DFT results

Crystal  Theory  Remark  Result
SbI3/In2Se3-oct van der Waals heterostructure  r²SCAN+rVV10  -  binding energy per unit area 11.0 meV/Å²; vdW gap width 3.59 angstrom; interfacial dipole step ΔV -0.115 eV
WTeS/GaSe van der Waals heterostructure  r²SCAN+rVV10 with HSE06 band edges  this method failed a lab check: barrier for holes  VBO (bottom layer − the top layer) -0.314 eV